Computed values

* strontium-doped Hf<sub>0.5</sub>Zr<sub>0.5</sub>O<sub>2</sub> in the polar Pca2_1 phase, Sr on 6.25% of cation sites with compensating V_O on 3.12% of O sites, film constrained in plane to the (111) net of the polar phase, biaxially strained by +2%, own lowest-energy orientation, alloy modeled by one Hf<sub>15</sub>Zr<sub>15</sub>Sr<sub>2</sub>O<sub>62</sub> SQS: r2SCAN+rVV10 (remark: the best-oriented polar phase is strongly distorted) unit-cell volume per cation site 34.51 Å^3, average in-plane stress (positive = tensile, negative = compressive) 3.4 GPa
* zinc blende AlN co-doped with 12.5% Sr and 12.5% Ge on the cation sites, zero stress, one Al<sub>36</sub>Sr<sub>6</sub>Ge<sub>6</sub>N<sub>48</sub> special quasirandom structure (SQS): r2SCAN+rVV10 unit-cell volume per cation site 22.97 Å^3